Calculated properties

When In2TeSe (P6_3mc) is calculated with a calculation of effective masses (r²SCAN on HSE06's structure, without spin-orbit coupling), the mean hole mass is 0.514 mₑ, the density-of-states mass of the electrons is 0.161 mₑ, the electron mass in the lightest direction is 0.169 mₑ, the electron mass in the heaviest direction is 0.173 mₑ, the electrons' distance to the next band at their edge is 0.65 eV and the density-of-states mass of the holes is 1.45 mₑ.
We ran r²SCAN, averaged at 300 K on trirutile Al2TeO6 and found that its mean hole mass is 1.38 mₑ.
When kesterite CZGSe is calculated with r²SCAN+rVV10, averaged at 300 K, the mean hole mass is 0.58 mₑ.
When Cd(OH)Br (Pnma) is calculated with r²SCAN, averaged at 300 K, the mean hole mass is 1.15 mₑ.
We ran r²SCAN, averaged at 300 K on Cd5Te4I2 (Cm) and found that its mean hole mass is 1.03 mₑ.
We ran r²SCAN, averaged at 300 K on LiPSe2 (Cc) and found that its mean hole mass is 0.82 mₑ.
We ran a calculation of effective masses (r²SCAN on HSE06's structure, without spin-orbit coupling) on Ra2SnO4 (I4/mmm) and found that its mean hole mass is 1.64 mₑ, its density-of-states mass of the electrons is 0.32 mₑ, its electron mass in the lightest direction is 0.31 mₑ, its electron mass in the heaviest direction is 0.33 mₑ, its electrons' distance to the next band at their edge is 1.62 eV and its density-of-states mass of the holes is 4.11 mₑ.
When 3R-ZrCl2 (R3m) is calculated with a calculation of effective masses (r²SCAN on HSE06+D3's structure, without spin-orbit coupling), the mean hole mass is 0.68 mₑ, the density-of-states mass of the electrons is 2.52 mₑ, the electron mass in the lightest direction is 0.75 mₑ, the electron mass in the heaviest direction is 0.85 mₑ, the electrons' distance to the next band at their edge is 1.17 eV and the density-of-states mass of the holes is 3.30 mₑ.
We ran r²SCAN+rVV10, averaged at 300 K on Sn2Cs2O3 (P2_1) and found that its mean hole mass is 1.62 mₑ.
We ran r²SCAN, averaged at 300 K on CdMgO2 (Fd-3m) and found that its mean hole mass is 2.183 mₑ.
We ran a calculation of effective masses (r²SCAN on HSE06's structure, without spin-orbit coupling) on AlInTeO6 (P312) and found that its mean hole mass is 5.29 mₑ, its density-of-states mass of the electrons is 0.30 mₑ, its electron mass in the lightest direction is 0.30 mₑ, its electron mass in the heaviest direction is 0.31 mₑ, its electrons' distance to the next band at their edge is 4.53 eV and its density-of-states mass of the holes is 22.10 mₑ.
We ran r²SCAN, averaged at 300 K on SrO2 (strontium dioxide) (I4/mmm) and found that its mean hole mass is 2.74 mₑ.
When Hg9Ag2Sb4I8 (P-4) is calculated with r²SCAN, averaged at 300 K, the mean hole mass is 2.22 mₑ.
We ran r²SCAN, averaged at 300 K on Cu2SrGeS4 (I222) and found that its mean hole mass is 0.56 mₑ.
When orthorhombic strontium tin oxide (Pnma) is calculated with r²SCAN, averaged at 300 K, the mean hole mass is 2.06 mₑ.
We ran r²SCAN, averaged at 300 K on InTe (P63/mmc) and found that its mean hole mass is 0.24 mₑ. Experimentally, InTe (tetragonal, I4/mcm) has a hole mass of 0.26 m_e.
We ran r²SCAN, averaged at 300 K on Cu2CaO2 (I4_1/amd) and found that its mean hole mass is 1.69 mₑ.
We ran a calculation of effective masses (r²SCAN on HSE06's structure, without spin-orbit coupling) on Th2N2Se (P-3m1) and found that its mean hole mass is 0.99 mₑ, its density-of-states mass of the electrons is 0.59 mₑ, its electron mass in the lightest direction is 0.57 mₑ, its electron mass in the heaviest direction is 0.73 mₑ, its electrons' distance to the next band at their edge is 1.88 eV and its density-of-states mass of the holes in r2SCAN is 2.74 mₑ.
When vacancy-ordered double perovskite Tl2ZrCl6 (Fm-3m) is calculated with r²SCAN+rVV10, averaged at 300 K, the mean hole mass is 1.60 mₑ.
When InCuGeSe4 (I-4) is calculated with r²SCAN, averaged at 300 K, the mean hole mass is 0.88 mₑ.
When LiHf2N3 (Cmce) is calculated with r²SCAN, averaged at 300 K, the mean hole mass is 0.759 mₑ.
When ThGeTe4 (Cmc2_1) is calculated with r²SCAN+D4, averaged at 300 K, the mean hole mass is 1.19 mₑ.
We ran r²SCAN, averaged at 300 K on AgBr (P-3m1) and found that its mean hole mass is 1.97 mₑ. In experiments on AgBr (Fm-3m), the hole mass is 0.79 m_e (single crystal, polaron mass; one of two values from band anisotropy, cyclotron resonance).
We ran r²SCAN, averaged at 300 K on Cu2CaSiSe4 (I222) and found that its mean hole mass is 0.366 mₑ.
We ran r²SCAN+rVV10, averaged at 300 K on RbHgBr3 (Pnma) and found that its mean hole mass is 1.03 mₑ.
We ran r²SCAN, averaged at 300 K on TaGaPb2O6 (R3) and found that its mean hole mass is 0.66 mₑ.
We ran r²SCAN, averaged at 300 K on SnCaP2 (I-42d) and found that its mean hole mass is 0.59 mₑ.
When SnSr2SiO6 (Fm-3m) is calculated with a calculation of effective masses (r²SCAN on HSE06's structure, without spin-orbit coupling), the mean hole mass is 1.72 mₑ, the density-of-states mass of the electrons is 0.30 mₑ, the electron mass in the lightest direction is 0.30 mₑ, the electron mass in the heaviest direction is 0.30 mₑ, the electrons' distance to the next band at their edge is 3.24 eV and the density-of-states mass of the holes is 4.77 mₑ.
We ran r²SCAN+rVV10, averaged at 300 K on Tl2MgHfS4 (C2/c) and found that its mean hole mass is 0.35 mₑ.
When Rb4ZnSbCl3 (P63/mmc) is calculated with a calculation of effective masses (r²SCAN on HSE06's structure, without spin-orbit coupling), the mean hole mass is 0.43 mₑ, the density-of-states mass of the electrons is 0.23 mₑ, the electron mass in the lightest direction is 0.05 mₑ, the electrons' distance to the next band at their edge is 0.01 eV, the density-of-states mass of the holes is 1.22 mₑ and the hole mass in the lightest direction is 0.28 mₑ.
When spinel GeSi2N4 is calculated with a calculation of effective masses (r²SCAN on HSE06's structure, without spin-orbit coupling), the mean hole mass is 0.84 mₑ, the density-of-states mass of the electrons is 0.33 mₑ, the electron mass in the lightest direction is 0.35 mₑ, the electron mass in the heaviest direction is 0.35 mₑ, the electrons' distance to the next band at their edge is 0.36 eV and the density-of-states mass of the holes is 6.55 mₑ.
When SrZnO2 (Pnma) is calculated with r²SCAN, averaged at 300 K, the mean hole mass is 2.21 mₑ.